Calculated properties

* TiCoCu (space group Imma): r2SCAN calculated band gap 0.0 eV